Calculated properties

Crystal  Case  Method  Remark  k_B T² d ln k_des/dT for the gaseous product at 250 °C [eV]  log10 k in s⁻¹ for the product desorption step at 250 °C
amorphous Al2O3 with 7.2 OH per 100 Å² of surface  reaction OH* + BuCCH → C6H9* + H2O (BuCCH = 1-hexyne), 1.11 nm² cell, gas at 10 Pa  transition-state theory on rev-vdW-DF2//r²SCAN+rVV10  not checked against measurements; one patch of a glass that a learned potential made; the slab has a lower form  0.94  7.7
amorphous SiO2 with 4.1 OH per 100 Å² of surface  reaction OH* + benzotriazole → C6H4N3* + H2O, 1.45 nm² cell, gas at 10 Pa  transition-state theory on optB88-vdW//r²SCAN+rVV10  not checked against measurements; one patch of a glass that a learned potential made; the slab has a lower form  0.48  10.6
β-Si3N4(0001) with 6.0 Si-H and 6.0 NH per nm²  reaction Si-H* + HfCl4 → Si-Cl* + HfHCl3, 1.50 nm² cell, gas at 10 Pa  transition-state theory on optB88-vdW//r²SCAN+rVV10  not checked against measurements  0.62  11.5
amorphous HfO2 with 6.7 OH per 100 Å² of surface  reaction [C2H5O]* + HfCl4 → Cl* + [C2H5O]HfCl3 at a full inhibitor layer of ethanol (bound by EtOH + OH* → C2H5O* + H2O; 5.9 per nm²), 1.19 nm² cell, gas at 10 Pa  transition-state theory on optB88-vdW//r²SCAN+rVV10  not checked against measurements; in the adsorbed product the ligand only bridges to the surface; one patch of a glass that a learned potential made; with estimated vibrations  0.78  12.5